Calculated properties

a-HfO2 with an OH site density of 6.7 sites/nm², reaction O-H* + Hf(NMe2)4 → O-Hf(NMe2)3* + HNMe2 (Hf(NMe2)4 = tetrakis(dimethylamido)hafnium) at a full inhibitor layer of benzotriazole (bound by benzotriazole + OH* → C6H4N3* + H2O; 4.2 per nm²), lateral cell area 1.19 nm², under 10 Pa of gas | transition-state theory on r²SCAN+rVV10 (remark: not checked against measurements; a higher saddle may lie on the way; a surface atom is drawn up, over an unknown barrier; an unconfirmed saddle; one patch of a glass that a learned potential made; with estimated vibrations) | base-10 logarithm of the per-site net rate in s⁻¹ at 150 °C, assuming no competing reactions -36.3 | base-10 logarithm of the per-site net rate in s⁻¹ at 250 °C, assuming no competing reactions -30.4 | base-10 logarithm of the per-site net rate in s⁻¹ at 350 °C, assuming no competing reactions -26.4